First-principles data

[harmonic transition-state theory on rev-vdW-DF2] CH₃CH₂I* → CH₂CH₂I* + H* on Ru(0001) already carrying 2.9 × 10¹⁴ CH₂CHCH₂/cm², 1.02 nm² cell (remark: this method missed its lab check on clean surfaces' barriers): log10 of the forward rate coefficient in s⁻¹ at 200 °C = 3.8, log10 of the forward rate coefficient in s⁻¹ at 300 °C = 5.3, log10 of the forward rate coefficient in s⁻¹ at 400 °C = 6.3
[r2SCAN+rVV10 on rev-vdW-DF2 geometries] bare CoSi2(111), ending in a Si-Co-Si trilayer, ordered monolayer of the amine C12H27N (R-NH2 → RNH2*, R = dodecyl), 5.47 molecules per nm², 2 per cell (remark: not checked against measurements): Φ_bare = 5.34 eV
[HSE06 on r2SCAN geometries] additional titanium atom in the amorphous HfO₂ matrix, charge +3, Fermi level at mid-gap, mean over cells' lowest sites (remark: not checked against measurements; a learned potential made the glass; the glass settled further in some cells): formation energy with μ_Ti set to the energy of an isolated Ti atom = -7.58 eV
[HSE06 on r2SCAN geometries] amorphous InGaZnO_x (In/Ga/Zn molar ratio 2/2/1), O atom (of a hydroxyl; neighbours In at 2.32 Å (which has 6 O), In at 2.34 Å (5 O), In at 2.35 Å (6 O); H at 0.989 Å; 0.99 Å from the defect) at interstitial H (charge +1; as a hydroxyl; nearest metals In at 2.7 Å, Zn at 2.9 Å, In at 3.0 Å, Zn at 3.0 Å and In at 3.0 Å) (remark: such values missed their lab check; a learned potential made the glass; includes a lasting rearrangement of the glass): C_Q (e²qQ/h) of ¹⁷O = -4.46 MHz, EFG asymmetry parameter η = 0.45
[r2SCAN on HSE06 geometries] cubic Y₂O₃, complex of a F-on-O substitution and an interstitial H atom (F_O–Hᵢ), charge -1, spin 1/2, about C1 symmetry, nucleus: F with 4 Y at 2.35 to 2.46 Å and 1 H at 2.48 Å, part of the defect, 2.35 Å from the atom with the most spin: Voronoi atomic spin population ρ = 0.004 electrons
[r2SCAN+rVV10 with HSE06 band edges + a polaron self-interaction correction] Mg3CdTe4 [P-43m], interstitial F, an ordered alloy, in the growth that favours it most, with chemical potentials relative to the elements of -4.83 eV for F (remark: a lower state may be missing; not checked against measurements): defect formation energy at the valence band maximum (q = 0) = 1.85 eV
[r2SCAN] In-Ga-O in the amorphous phase (In:Ga at. ratio 1:5), O atom (bonded to 2 Ga at 1.77 to 1.79 Å), defect-free, quenched sample 4 (remark: such values missed their lab check; a learned potential made the glass): C_Q (e²qQ/h) of ¹⁷O = 5.10 MHz, EFG asymmetry parameter η = 0.65
[HSE06//r2SCAN+rVV10] Ge(111)–H (one H per surface Ge) after uptake of 14.4 O per nm², 1.25 nm² cell (remark: a rebuilt layer, which a real surface needn't reach; r2SCAN+rVV10 missed its lab check on level shifts): highest occupied state of the slab's upper half relative to the vacuum level = -6.39 eV, conduction band edge of the slab's upper half on the absolute (vacuum) scale = -4.37 eV